methylated amorphous SiO$_{2}$ with 2.8 × 10¹⁴ Si-CH$_{3}$/cm² and 1.4 × 10¹⁴ OH/cm² (SiOCH model), reaction O-H* + Si(nPr)Cl3 → O-Si(nPr)Cl2* + HCl (Si(nPr)Cl3 = trichloro(propyl)silane), 10 Pa gas pressure, 1.45 nm² cell by transition-state theory on HSE06-D3(BJ)//r2SCAN+rVV10 (remark: not checked against measurements; one patch of a glass that a learned potential made; the slab may have a lower form) -> E$_{A}$ (Arrhenius) for volatile product desorption at 250 °C 0.23 eV, lg(k$_{des}$/s⁻¹) for gaseous product desorption, T = 250 °C 12.4
a-Si$_{3}$N$_{4}$ with 4.3 NH$_{2}$/nm² and 4.3 NH/nm², reaction N-H* + HfCl4 → N-HfCl3* + HCl at a full inhibitor layer of butanal (bound by butanal → C4H8O*; 0.9 per nm²), 10 Pa gas pressure, 1.16 nm² cell by transition-state theory on optB88-vdW//r2SCAN+rVV10 (remark: not checked against measurements; its edge-sharing tetrahedra may be unusually reactive; one patch of a glass that a learned potential made; the slab has a lower form; with estimated vibrations) -> E$_{A}$ (Arrhenius) for volatile product desorption at 250 °C 0.40 eV, lg(k$_{des}$/s⁻¹) for gaseous product desorption, T = 250 °C 12.0